Formula	Functional	Remark	Result
amorphous Si29As40Te31 (at.%)	r²SCAN with HSE06's shift	a learned potential made the glass	index of refraction (n) for 1550 nm light 3.665
amorphous Si0.9B0.1O1.81N0.1	r²SCAN with HSE06's shift	a learned potential made the glass	calculated optical band gap Eg from the Tauc plot 7.65 eV; index of refraction (n) for 633 nm light 1.498
amorphous ZrO2–Sc2O3 (78.8 mol% ZrO2, 21.2 mol% Sc2O3)	r²SCAN with HSE06's shift	a learned potential made the glass	calculated optical band gap Eg from the Tauc plot 5.10 eV; index of refraction (n) for 633 nm light 2.178
amorphous Hf64Si36 oxynitride with 44% N	r²SCAN with HSE06's shift	a learned potential made the glass	calculated optical band gap Eg from the Tauc plot 3.78 eV; index of refraction (n) for 633 nm light 2.206
amorphous Ge12Sb30Te58 (at.%)	r²SCAN+rVV10	a learned potential made the glass	mass density 5.748 g/cm^3; Young's modulus E 21.1 GPa; ⟨CN⟩ 2.74; bond length averaged over all bonds 2.854 Å; formation energy per atom (E_form) 0.0187 eV/atom
amorphous Si33Se67	r²SCAN with HSE06's shift	a learned potential made the glass	index of refraction (n) for 1550 nm light 2.096
amorphous TiO2–ZnO–Nb2O5 (68.1 mol% TiO2, 23.8 mol% ZnO, 8.1 mol% Nb2O5)	DFT-r2SCAN	a learned potential made the glass	zero-frequency dielectric constant 26.9
amorphous Ge31Sb27Te42 (at.%)	DFT-r2SCAN	a learned potential made the glass	zero-frequency dielectric constant 34.7